Computed values

Sr on Hf's site in HfO2 (space group Pca21) (charge -1, spin 1/2, about C1 symmetry, nucleus: Hf with 7 O at 2.04 to 2.25 Å, 3.11 Å from the atom with the most spin) was studied in HSE06 (remark: this charge is never the stable one; the electron may be partly the host's own; the isotropic part lacks core polarization), where its isotropic ¹⁷⁷Hf hyperfine coupling a equals -6.06 MHz and its axial ¹⁷⁷Hf hyperfine coupling b (A∥ = a + 2b) equals -0.26 MHz.